Calculated properties

When neutral Mg_La in Cu1 La1 Mg4 (P-62m, hexagonal) (54-atom simulation cell, with respect to the elemental phases) is calculated with r2SCAN+SOC (remark: doubtful: it includes the strain energy of another functional's geometry), the formation energy E_f is 1.27 eV.
When neutral V_Cl in Ag1 Cl6 Cs2 Lu1 (Fm-3m, cubic) (40-atom simulation cell, with respect to the elemental phases) is calculated with PBEsol, the formation energy E_f is 3.75 eV.
When neutral Y_Sc in Cu1 Sc1 Y1 (I4mm, tetragonal) (27-atom simulation cell, with respect to the elemental phases) is calculated with r2SCAN+SOC (remark: doubtful: it includes the strain energy of another functional's geometry), the formation energy E_f is 0.11 eV.
We ran r2SCAN on neutral V_Cd (site 3 of 4) in Cd6 S5 Se1 (Pmmm, orthorhombic) (24-atom simulation cell, with respect to the elemental phases) and found that its formation energy E_f is 3.07 eV.
We ran optB88-vdW on neutral V_Sr (site 2 of 2) in Fe2 O9 Sr3 Ti1 (P-3m1, trigonal) (45-atom simulation cell, with respect to the elemental phases) (remark: doubtful: it includes the strain energy of another functional's geometry) and found that its formation energy E_f is 8.85 eV.
When neutral Lu_Sr (site 1 of 3) in Lu4 O9 Sr3 (R3, rhombohedral) (32-atom simulation cell, with respect to the elemental phases) is calculated with r2SCAN, the formation energy E_f is 1.07 eV.
When neutral H_i in Co5 Ti3 (Pbam, orthorhombic) (Ti-rich environment, 32 atoms per supercell) is calculated with PET-OMat-S (machine-learned potential), the formation energy E_f is -0.04 eV.
We ran PBEsol on neutral V_Ti in Ga2 O7 Ti2 (P2_1/c, monoclinic) (44-atom simulation cell, with respect to the elemental phases) and found that its formation energy E_f is 12.53 eV.